DFT results

Ti(N(CH3)2)3(NH3)Cp adsorbed on N/Ti-terminated TiN(100); rev-vdW-DF2 (remark: this method missed its lab check); formation energy referenced to solid Ti and gas-phase CH₄, NH₃ and H₂: 7.63 eV
MoNF₃(ads) on β-Mo₂N(001) (Mo/N-term.); r2SCAN+rVV10//rev-vdW-DF2 (remark: the same calculation in rev-vdW-DF2 missed its lab check); formation energy referenced to solid Mo and gas-phase HF, NH₃ and H₂: -4.72 eV
acetylacetonate species RuO(acac) adsorbed on the (101̄5) face of ruthenium, acac: acetylacetonate; RPBE//rev-vdW-DF2 (remark: the same calculation in rev-vdW-DF2 missed its lab check); formation energy referenced to solid Ru and gas-phase CH₄, H₂O and H₂: 5.66 eV
tailed-C7 adsorbed on Rh(211), tailed-C7: a ring of six bare carbon atoms with a seventh on it; RPBE//rev-vdW-DF2 (remark: the same calculation in rev-vdW-DF2 missed its lab check); E_f (vs. CH₄(g), H₂(g)): 13.91 eV